Calculated properties

diamond-cubic germanium, Au on a lattice site, at the measured lattice, charge 0, spin 1/2, about Cs symmetry, nucleus: Ge with 3 Ge at 2.41 to 2.47 Å and 1 Au at 2.48 Å, 3.89 Å from the atom with the most spin by DFT-HSE06 (remark: sensitive to the k-mesh; rough, as it's sensitive to the k-mesh; the isotropic part lacks core polarization) => isotropic ⁷³Ge hyperfine coupling a 5.74 MHz, axial ⁷³Ge hyperfine coupling b (A∥ = a + 2b) 1.00 MHz
alpha-quartz germanium dioxide, pair made of a N atom occupying an O lattice site and interstitial H, charge +1, spin 1/2, about C1 symmetry, nucleus: Ge with 3 O at 1.71 to 1.73 Å and 1 N at 1.91 Å, 1.91 Å from the atom with the most spin, mean of 2 alike by DFT-HSE06 (remark: the isotropic part lacks core polarization) => isotropic ⁷³Ge hyperfine coupling a 13.0 MHz, axial ⁷³Ge hyperfine coupling b (A∥ = a + 2b) 0.61 MHz
zinc-blende Si0.5Ge0.5 [F-43m], Co atom occupying a Si lattice site, an ordered alloy, charge -2, spin 3/2, about Td symmetry, nucleus: Ge with 4 Si at 2.39 to 2.41 Å, 6.05 Å from the atom with the most spin, mean of 12 alike by PBEsol on HSE06 geometries (remark: the isotropic part lacks core polarization) => isotropic ⁷³Ge hyperfine coupling a -4.26 MHz, axial ⁷³Ge hyperfine coupling b (A∥ = a + 2b) -0.31 MHz